Calculated properties

## In₂HgAs₂Br₂ (C2, monoclinic), sheared by +3.38% between the [001] and [010] axes
PW91 results
mean electron mass: 0.23 electron masses

## h-BN (P63/mmc), -1.6% uniaxial strain along [0001]
rev-vdW-DF2 results
lowest optical phonon at the zone centre (negative if imaginary): 39.15 cm⁻¹

## GaCuCs₂Cl₆ (P3̄m1, trigonal)
PET-OMAD-S (machine-learned potential) results
volume: 26.5 Å³ per atom

## HfWMoC2 (R3m)
DFT (PBE) results
calculated band gap: 0.00 eV